La3Ru2Sn7 [P2/m], In substituting for Sn (site 3 of 4), 1 in 14 by rev-vdW-DF2 => density of states within about 0.4 eV of the Fermi level 0.623 states/eV per atom
triclinic CdZn₃Hg₂S₂Se₄ [P1, No. 1] by SG4 => hole mass (harmonic mean over directions) 0.136 m_e, energy of mixing from HgZn2SSe2 and HgCd2SSe2 in the Cm structure 2.334 meV/atom
HfWCr4 [F-43m] by MS0 => density of states within about 0.4 eV of the Fermi level 0.889 states/eV per atom
LaPtPdIn [R3m], (11-20) surface, 9.2 Å film by HSE12s+SOC => work function 3.84 eV
MnAl4 [I4/m] by PBEsol+DMFT => largest lasting moment of a d shell in the paramagnet 1.434 μB, largest instantaneous moment of a d shell 2.313 μB, mass enhancement of the quasiparticles 2.955
tetragonal SnMgNa₂Se₄(100) [I-4, No. 82], 6.9 Å film by DFT-LDA => electron affinity 3.97 eV
wurtzite-derived Mg₂SbN₃(100), 5.1 Å film by HSE06 hybrid DFT => surface energy 1.36 J/m2
Y2ZrN3 [P-3m1], (10-10) surface, 8.7 Å film by DFT (PBEsol) => calculated band gap 0.00 eV
Ca2Ir2GaAl [C2/c], Ag substituting for Ir, 1 in 8 by r2SCAN+SOC (remark: doubtful: it includes the strain energy of another functional's geometry) => substitution energy 0.95 eV
tetragonal YMg₂Sr(110) [P4/mmm, No. 123], 8.4 Å film by HSE06 hybrid DFT => calculated band gap 0.00 eV
orthorhombic Cu₅IrZr₆(010) [Cmmm, No. 65], 20.4 Å film by HISS (remark: doubtful: it includes the strain energy of another functional's geometry) => surface energy 1.81 J/m2
rhombohedral ZnMgLi₂N₂(11-20) [R3m, No. 160], 8.7 Å film by DFT-LDA => electron affinity 3.16 eV
rhombohedral Zn₃Mg₃SeO₅ [R32, No. 155] by DFT (PBEsol) => energy of formation -1.73 eV/atom
USb [Pm-3m], (110) surface, 10.4 Å film by HSE06 hybrid DFT => calculated band gap 0.00 eV; vs observed: bulk USb (NaCl type, Fm-3m): band gap = 0 eV (metallic, no gap)
orthorhombic Pb₄SrSe₂S₃ [Immm, No. 71] by DFT-LDA (remark: doubtful: it includes the strain energy of another functional's geometry) => energy of mixing from SrPb4Se5 and SrPb4S5 in the Immm structure 15.56 meV/atom
monoclinic Nb₂TaSc₃C₆(010) [C2/m, No. 12], 14.3 Å film by r2SCAN meta-GGA => work function 3.69 eV
hexagonal Ga₃FeNb₂ [P6₃/mmc, No. 194] by PET-OMat-S (machine-learned potential) => energy of formation -0.27 eV/atom
tetragonal BiPd₉Hf₂ [P4/mmm, No. 123] by HSE06 hybrid DFT => density of states within about 0.4 eV of the Fermi level 0.277 states/eV per atom
monoclinic Ni₅Co₂Fe₅ [C2/m, No. 12] by MEAM (force field) => volume 11.4 Å³/atom
Mg3La3Pt2Pd [P-62m], (10-10) surface, 6.6 Å film by r2SCAN meta-GGA => mean distance to the nearest neighbour 2.820 Å, distance between the film's outermost nuclei 5.348 Å, shortest distance between two atoms 2.685 Å
hexagonal Al₃PtHf₃Ge₂(10-10) [P-62m, No. 189], 11.7 Å film by HSE06 hybrid DFT => work function 3.65 eV
monoclinic Ta₇HfC₈ [P2/m, No. 10], Hf_Ta[0] (site 2 of 5), 32-atom cell by r2SCAN meta-GGA => density of states within about 0.4 eV of the Fermi level 0.284 states/eV per atom
trigonal Cr₃TiC₂Si₂ [P3m1, No. 156], Ge_C (next to 3 Cr and 3 Ti), 1 in 8 by DFT (PBEsol) => density of states within about 0.4 eV of the Fermi level 0.809 states/eV per atom, net spin moment of the cell 0.000 μB, largest spin moment on one atom 0.000 μB
tetragonal AlZrSc₂C [P4/mmm, No. 123], V_Sc[0], 30-atom cell by rMS-RPBEl => density of states within about 0.4 eV of the Fermi level 0.375 states/eV per atom
rhombohedral AlCu₃Pt [R3m, No. 160] by DFT (PBEsol) => density of states within about 0.4 eV of the Fermi level 0.393 states/eV per atom
FrSbO3 [P-1], neutral Fr vacancy, 30-atom cell by r2SCAN+D3(BJ)-ATM (remark: doubtful: it relaxed to a cell whose proportions differ from the given one's by over 8%) => net spin moment of the cell 1 μB, largest spin moment on one atom 0.551 μB
AlRhFeHf, film with its surfaces parallel to the (110) planes, about 9 Å thick, with Tl for the outermost Al by MS-B86bl => net moment 0.20 μB/atom
orthorhombic Sn₂PbCaS₄ [Imma, No. 74] by MACE-MPA-0 (machine-learned potential) => volume 25.6 Å³/atom
tetragonal Al₃In₂Sb₅ [I-4m2, No. 119], Al_Sb[0] (site 1 of 3), 30-atom cell by DFT (PBEsol) => calculated widest gap near the Fermi level 0.584 eV, calculated gap between filled and empty levels 0.000 eV
tetragonal Ir₂USi₂(100) [P4/nmm, No. 129], 4.1 Å film by HSE06 hybrid DFT (remark: not the ground state) => density of states within about 0.2 eV of the Fermi level 0.269 states/eV per atom, spin polarisation near the Fermi level 1.60 %, largest spin moment on one atom 1.976 μB
monoclinic HgK₂Cl₄(001) [C2/m, No. 12], 6.9 Å film by HSE06 hybrid DFT => calculated band gap 4.45 eV
tetragonal NiBa₂H₄ [I4/mmm, No. 139] by PBE0 => calculated band gap 2.06 eV